Within Boltzmann equation in r2SCAN+U, Mg$_6$NiO$_8$ (space group #225) is found to have an off-diagonal share of the phonon thermal conductivity at 300 K in an r2SCAN+U BTE calculation of 4.00 %, a r2SCAN+U Boltzmann-transport phonon thermal conductivity anisotropy factor (highest/lowest direction) at T = 300 K of 1.00, a lattice thermal conductivity along the least conductive direction at 300 K (BTE, r2SCAN+U) of 20.51 W m⁻¹ K⁻¹, a mean fractional linewidth ⟨Γ/ω⟩ at T = 300 K from the r2SCAN+U phonon Boltzmann equation of 0.70 % and an average κ$_{lat}$ (r2SCAN+U, 300 K) of 20.51 W m⁻¹ K⁻¹.

Within DFT-r2SCAN, ScTaC (space group #166) (remark: the magnetic order is undecided) is found to have a largest local moment of 0.07 μ_B, a magnetic polarization J of 0.08 T and a magnitude of the spin polarisation P at the Fermi energy of 33 %.

orthorhombic HoAlO$_3$ was studied in DFT-HSE06 (remark: 4f levels left out), where its calculated energy band gap equals 7.63 eV.

Within DFT-r2SCAN, YNiAl2 (space group Cmcm) is found to have a density of 4.72 g cm⁻³, a ΔE vs. competing phases of -39 meV atom⁻¹, a cohesive energy per atom of 4.67 eV atom⁻¹ and an electronic density of states at the Fermi level N(E$_F$) of 0.38 per eV per atom.